As$_2$BaIr (Cmcm, No. 63); r2SCAN meta-GGA; interband ε$_2$ at 3 eV 8.6; interband ε$_2$ at 5 eV 8.0
GePdSc$_2$ (P2$_1$/m, No. 11); r2SCAN meta-GGA; interband ε$_2$ at 3 eV 9.6; interband ε$_2$ at 5 eV 9.1